First-principles data

transition-state theory on optB88-vdW//r²SCAN+rVV10 gives the reaction [C4H9S]* + HfCl4 → Cl* + [C4H9S]HfCl3 at a full inhibitor layer of butanethiol (bound by BuSH → C4H9S* + ½ H2; 6.1 per nm²) on clean W(110) (surface cell area 1.48 nm², p = 10 Pa) (remark: not checked against measurements; from a constrained structure, not a true saddle; the final products' energy is unknown; the top may be a constrained point on the way into the layer; with estimated vibrations) a log10 of the net rate per site in s⁻¹ at 150 °C, for this reaction in the absence of competing ones of -47.2, a log10 of the net rate per site in s⁻¹ at 250 °C, for this reaction in the absence of competing ones of -38.4 and a log10 of the net rate per site in s⁻¹ at 350 °C, for this reaction in the absence of competing ones of -32.4.

transition-state theory on rev-vdW-DF2//r²SCAN+rVV10 gives the reaction O-[C3H9Si]* + AlHMe2 → O-AlHMe* + [C3H9Si]Me (AlHMe2 = hydridodimethylaluminium) at a full inhibitor layer of (dimethylamino)trimethylsilane (bound by SiMe3(NMe2) + H* → SiC3H9* + C2H7N; 0.7 per nm²) on methylated amorphous SiO2 (a model of SiOCH), with 2.8 Si-CH3 and 1.4 OH per nm² (1.45 nm² cell, gas at 10 Pa) (remark: not checked against measurements; one patch of a glass that a learned potential made; the slab may have a lower form; with estimated vibrations) a log10 of the net rate per site in s⁻¹ at 150 °C, for this reaction in the absence of competing ones of -10.5, a log10 of the net rate per site in s⁻¹ at 250 °C, for this reaction in the absence of competing ones of -9.0 and a log10 of the net rate per site in s⁻¹ at 350 °C, for this reaction in the absence of competing ones of -7.9.

transition-state theory on rev-vdW-DF2//r²SCAN+rVV10 (no better than guessing on published processes) predicts that the initial uptake of WF6 with no inhibitor on bare W(110) versus amorphous HfO2 with 6.7 OH per nm² (precursor at 10 Pa) (remark: this method missed its lab check on sticking probabilities; first steps on ideal surfaces, not a film's selectivity; one patch of a glass that a learned potential made; this approach missed its lab check on selectivity; uptake on HfO2 may be too high) has a log10 of the uptake rate ratio of W(110) to HfO2 at 250 °C of 0.0, a log10 of the uptake rate ratio of W(110) to HfO2 at 400 °C of 0.0 and a log10 of the uptake rate ratio of W(110) to HfO2 at 550 °C of 0.0.

HSE06-D3(BJ)//r²SCAN+rVV10 gives the reaction MoF6 → MoF5* + F* on wurtzite-phase ZnO(0001) hydroxylated to a coverage of 5.6 bridge-bonded OH per nm² (simulation cell cross-section 1.08 nm²) (remark: r2SCAN+rVV10 missed its lab check on barriers; includes a rearrangement of the surface; other bonds change too; the polar slab has an unscreened field) a transition-state energy relative to the adsorbed state of 0.16 eV.

rev-vdW-DF2//r²SCAN+rVV10 gives the reaction Ru(EtCp)2 → C14H17Ru* + H* (by C-H scission, on the surface's metal atoms; Ru(EtCp)2 = bis(ethylcyclopentadienyl)ruthenium) at a full inhibitor layer of aniline (bound by aniline + OH* → C6H6N* + H2O; 3.8 per nm²), less one molecule per cell, on Ru(0001) surface covered by disordered RuO2 with 3.8 OH/nm² (Ru native-oxide model) (simulation cell cross-section 1.57 nm²) (remark: not checked against measurements; its electronic state is in doubt; one patch of a glass that a learned potential made; other bonds change too; the inhibitors move aside, over an unknown barrier) a transition-state level, with the zero of energy at the separated reactants of 0.10 eV, a transition-state energy relative to the adsorbed state of 1.22 eV, an E_TS(inhibited) − E_TS(uninhibited), each at its best site of 0.30 eV and a final-state energy with products adsorbed, relative to reactants at infinite separation of -0.44 eV.

r²SCAN+rVV10 predicts that the reaction Mo(NMe2)3* + H2 → MoH(NMe2)2* + HNMe2 (with further changes of bonds) on hydroxylated monoclinic ZrO2(-111), with 4.5 bridging OH per nm², carrying the product of O-H* + Mo(NMe2)4 → O-Mo(NMe2)3* + HNMe2 (simulation cell cross-section 1.33 nm²) (remark: other bonds change too; the precursor's own reaction is doubtful) has a length of the new Mo-H bond in the product of 1.78 angstrom.

transition-state theory on optB88-vdW//r²SCAN+rVV10 gives the reaction O-H* + Ru(EtCp)2 → O-Ru(EtCp)* + EtCpH (Ru(EtCp)2 = bis(ethylcyclopentadienyl)ruthenium) at a full inhibitor layer of 3-hexyne (bound by hexyne + H* → C6H11*; 2.7 per nm²), less one molecule per cell, on amorphous WO3 surface bearing 4.1 OH groups per square nanometer, a model of the native oxide on W metal (surface cell area 1.46 nm², p = 10 Pa) (remark: not checked against measurements; from a constrained structure, not a true saddle; one patch of a glass that a learned potential made; with estimated vibrations) an Arrhenius activation energy referenced to the adsorbed state at 250 °C of 2.02 eV, a log10[k(250 °C)/s⁻¹] for the adsorbed precursor state reacting of -6.3 and a log10 of the probability of reaction per gas-surface collision at 250 °C of -13.6.

r²SCAN+rVV10 predicts that the reaction [C4H9S]* + Ru(acac)2(CO)2 → [C4H9S]Ru(acac)2(CO)* + CO (Ru(acac)2(CO)2 = bis(acetylacetonato)dicarbonylruthenium) at a full inhibitor layer of butanethiol (bound by BuSH → C4H9S* + ½ H2; 5.7 per nm²) on clean Ru(0001) (simulation cell cross-section 1.57 nm²) (remark: not checked against measurements; from a constrained structure, not a true saddle) has a transition-state level, with the zero of energy at the separated reactants of 7.22 eV and a transition-state energy relative to the adsorbed state of 7.84 eV.

ωB97M-V//r²SCAN+rVV10 gives the reaction C2H6ClOSi* + H* → C2H7ClOSi at a full inhibitor layer of dichlorodimethylsilane (bound by SiMe2Cl2 + H* → SiC2H6Cl* + HCl; 3.3 per nm²) on a-HfO2 with a surface OH coverage of 6.7 per nm² (simulation cell cross-section 1.19 nm²) (remark: r2SCAN+rVV10 missed its lab check on layers' densities and losses; one patch of a glass that a learned potential made) a ΔE_r (products adsorbed on the surface) of 0.65 eV, an energy of reaction to the separated products of 1.74 eV and a desorption energy E_des of the gas-phase product of 1.09 eV.

transition-state theory on optB88-vdW//r²SCAN+rVV10 gives the reaction [C2H3O2]* + MoCl5 → Cl* + [C2H3O2]MoCl4* at a full inhibitor layer of acetic acid (bound by AcOH + OH* → C2H3O2* + H2O; 3.9 per nm²) on a-Ta2O5 with a surface OH coverage of 4.7 per nm² (surface cell area 1.27 nm², p = 10 Pa) (remark: not checked against measurements; from a constrained structure, not a true saddle; in the adsorbed product the ligand only bridges to the surface; one patch of a glass that a learned potential made; other bonds change too; the product can fall back, so it assumes a further step that takes 1 s; the slab has a lower form; with estimated vibrations) a log10 of the net rate per site in s⁻¹ at 250 °C, for this reaction in the absence of competing ones of 1.0 and a log10 of the net rate per site in s⁻¹ at 400 °C, for this reaction in the absence of competing ones of -1.9.

transition-state theory on rev-vdW-DF2//r²SCAN+rVV10 gives the reaction Ru(dmbd)(CO)2* + H2 → RuH(CO)2(dmbd·H)* on amorphous MoO3 with 4.1 OH per nm² (a model of molybdenum's native oxide), carrying the product of Ru(dmbd)(CO)3 → Ru(dmbd)(CO)2* + CO (surface cell area 1.46 nm², p = 10 Pa) (remark: not checked against measurements; from a constrained structure, not a true saddle; its electronic state is in doubt; one patch of a glass that a learned potential made; the precursor's own reaction is doubtful; with estimated vibrations) a log10[k(250 °C)/s⁻¹] for the adsorbed precursor state reacting of 7.2.

r²SCAN+rVV10 predicts that H2 adsorbed on a full inhibitor layer of 3-hexyne (bound by hexyne → C6H9* + ½ H2; 3.0 per nm²) on clean Pt(111) (simulation cell cross-section 1.67 nm²) has a change in the cell's dipole moment on adsorption (positive if its positive end points outward) of -0.01 e Å, a ΔWF upon adsorption of 0.00 eV, a ZPE correction to the adsorption energy of 0.04 eV and an entropy of adsorption in the harmonic approximation at 250 °C and 1 bar of -61 J/(mol K).

transition-state theory on optB88-vdW//r²SCAN+rVV10 gives MoO2Cl2 adsorbed on a full inhibitor layer of aniline (bound by aniline → C6H6N* + ½ H2; 3.7 per nm²), less one molecule per cell, on bare Cu(110) (1.08 nm² cell) (remark: not checked against measurements; with estimated vibrations) a molecular desorption activation energy from the local Arrhenius slope at 400 °C of 2.15 eV, a decadic logarithm of the molecular desorption rate constant in s⁻¹ at 250 °C of -3.6, a decadic logarithm of the molecular desorption rate constant in s⁻¹ at 400 °C of 1.1 and a decadic logarithm of the molecular desorption rate constant in s⁻¹ at 550 °C of 4.0.

optB88-vdW//r²SCAN+rVV10 gives the reaction Ru(C6H6)(chd·H)* + H2 → RuH(C6H6)(chd·H)* + H* (with that H on an atom that held the fragment) on amorphous TiO2 surface with an OH density of 4.1 nm⁻² and chemisorbed O-Ru(C6H6)(chd·H)* formed when Ru(C6H6)(chd) reacts at O-H* with H transferred to the chd ligand (simulation cell cross-section 1.46 nm²) (remark: not checked against measurements; a product has no bond to the surface, and might desorb; one patch of a glass that a learned potential made; other bonds change too) a final-state energy with products adsorbed, relative to reactants at infinite separation of 0.12 eV.

optB88-vdW//r²SCAN+rVV10 gives the reaction [C4H11Si]* + Ru(tmm)(CO)3 → [C4H11Si]Ru(tmm)(CO)2* + CO (Ru(tmm)(CO)3 = tricarbonyl(trimethylenemethane)ruthenium) at a full inhibitor layer of butylsilane (bound by SiH3(nBu) → SiC4H11* + ½ H2; 5.6 per nm²) on pristine (100) surface of TiN (simulation cell cross-section 1.78 nm²) (remark: not checked against measurements; from a constrained structure, not a true saddle; its electronic state is in doubt; other bonds change too) a transition-state energy relative to the adsorbed state of 6.87 eV.

transition-state theory on r²SCAN+rVV10 predicts that the reaction [C4H9O3P]H* + MoCl5 → [C4H9O3P]MoCl4* + HCl at a full inhibitor layer of butylphosphonic acid (bound by BuPO3H2 → PC4H10O3* + H*; 2.8 per nm²) on wurtzite-type CoO(0001) surface with a bridging OH coverage of 5.7 nm⁻² (model of the native oxide of Co) (surface cell area 1.40 nm², p = 10 Pa) (remark: not checked against measurements; a chelated product may be lower; an unconfirmed saddle; its electronic state is in doubt; the separated products may be too high; with estimated vibrations) has a log10 of the net rate per site in s⁻¹ at 250 °C, for this reaction in the absence of competing ones of 3.9, a log10 of the net rate per site in s⁻¹ at 400 °C, for this reaction in the absence of competing ones of 4.1 and a log10 of the net rate per site in s⁻¹ at 550 °C, for this reaction in the absence of competing ones of 4.0.